Computed values

| Compound | Space group | System | Functional | Electronic DOS in a window of about ±0.4 eV centered on the Fermi energy [states/eV per atom] |
|---|---|---|---|---|
| CaCo2In9 | P6/mmm | Rh substituting for Co, 1 in 6 | DFT (PBEsol) | 0.358 |